First-principles data

Compound & Symmetry & System & Theory & Remark & Result \\
\hline
Sn$_2$SeS$_3$ & R-3m, No. 166 & (0001) plane strained biaxially by -2.4% & r2SCAN & doubtful & mean electronic relative permittivity 6.977; long-wavelength refractive index (mean over directions) 2.641 \\
KAgF6 & R-3m & at 6 GPa & r²SCAN+D4 & - & volume 12.6 Å³/atom \\
HfNbSn$_2$S$_4$Se$_4$ & P-1, No. 2 & - & HSE06+D3(BJ) & - & theoretical band gap 0.00 eV \\
Ti$_2$Pt$_2$PbSi & P-4m2, No. 115 & - & HSE06 & - & theoretical band gap 1.28 eV \\
CrMoAu$_{10}$ & C2/m, No. 12 & - & rev-vdW-DF2 & - & density of states within about 0.4 eV of the Fermi level 0.641 states/eV per atom; spin polarisation near the Fermi level 18.48 %; largest spin moment on one atom 3.563 μB \\
Ti$_3$Cu$_4$Ge$_2$ & P-62m, No. 189 & - & optB88-vdW & - & volume 14.4 Å³/atom \\
ScYPt$_2$ & Amm2, No. 38 & - & PBEsol & - & density of states within about 0.2 eV of the Fermi level 0.709 states/eV per atom; mean Fermi velocity 4.146 10⁵ m/s; shear modulus (Hill average) 35.85 GPa; Young's modulus (Hill average) 97.76 GPa; Drude plasma energy (mean over directions) 4.550 eV; resistivity times mean free path, ρλ (mean over directions) 12.11 10⁻¹⁶ Ω m² \\
TaNi6Ga & P-6m2 & - & HSE06 & - & theoretical band gap 0.00 eV \\
CaPbF4 & P4/mmm & - & PBEsol & - & shear modulus (Hill average) 31.07 GPa; Young's modulus (Hill average) 82.61 GPa; highest zone-centre vibration of the computed cell 364.9 cm⁻¹; energy of mixing from CaF2 and PbF2 in the Fm-3m structure 17.98 meV/atom; Poisson's ratio (Hill average) 0.330; longitudinal speed of sound in a polycrystal 4.550 km/s \\
CdY$_3$C & Pm-3m, No. 221 & - & PBEsol & - & lowest optical phonon at the zone centre (negative if imaginary) 85.48 cm⁻¹ \\
Mg$_2$GeTe$_4$ & I-42m, No. 121 & - & PBEsol & without LO-TO splitting & highest zone-center phonon frequency 245 cm-1 \\
InGa$_2$Al$_2$As$_5$ & Cm, No. 8 & - & r2SCAN & - & theoretical smallest direct gap 1.212 eV \\